Computed values

crystal	space group	system	functional	remark	result
ordered SnS$_{1.5}$Se$_{0.5}$	-	two-dimensional (2D) nanosheet, at the lattice parameters of Mo$_{2}$S$_{3}$Se	DFT-PBEsol	-	mean nearest-neighbour distance 2.493 Å; distance between the outermost atomic planes 6.170 Å; average nearest-neighbor distance at the 6-coordinate Sn site 2.599 Å
Co$_{3}$Cu$_{3}$Sb$_{2}$	P4mm	at the lattice parameters of Co$_{3}$Au$_{3}$Sb$_{2}$	DFT-PBEsol	-	mean nearest-neighbour distance 2.641 Å; average nearest-neighbor distance at the 12-coordinate Cu site 2.884 Å
Cs$_{2}$AuScI$_{6}$	P4/mmm	at the lattice parameters of Cs$_{2}$AuAlI$_{6}$	DFT-r2SCAN	-	mean nearest-neighbour distance 3.075 Å; average nearest-neighbor distance at the 6-coordinate Sc site 2.856 Å
VSe2	-	sheet, +2.4% biaxial strain in its plane	DFT-PBEsol	not the ground state	mean nearest-neighbour distance 2.474 Å; distance between the outermost atomic planes 3.099 Å; minimum first-shell coordination distance d$_{min}$ of V 2.474 Å; longest center-to-vertex distance in the V coordination polyhedron 2.474 Å
ordered Ga$_{0.75}$In$_{0.125}$Al$_{0.125}$N	P$\bar{4}$2m	at the lattice parameters of Sc$_{6}$InAlN$_{8}$	DFT-PBEsol	-	mean nearest-neighbour distance 2.056 Å; average nearest-neighbor distance at the 4-coordinate Ga site 2.072 Å
KYS$_{2}$	R$\bar{3}$m	+3% axial strain along [1$\bar{1}$00] at fixed cross-section	DFT-PBE	-	mean nearest-neighbour distance 2.892 Å; minimum first-shell coordination distance d$_{min}$ of K 3.233 Å; longest center-to-vertex distance in the K coordination polyhedron 3.278 Å
Mg$_{2}$CdZn$_{3}$O$_{6}$	R3	+2.4% axial strain along [0001] at fixed cross-section	DFT-PBEsol	-	mean nearest-neighbour distance 1.997 Å; minimum first-shell coordination distance d$_{min}$ of Cd 2.170 Å; longest center-to-vertex distance in the Cd coordination polyhedron 2.205 Å
copper diphosphide (CuP$_{2}$)	P2$_{1}$/c	+0.75% [010]/[001] shear strain	DFT-PBE	-	mean nearest-neighbour distance 2.229 Å; minimum first-shell coordination distance d$_{min}$ of P 2.207 Å; longest center-to-vertex distance in the P coordination polyhedron 2.496 Å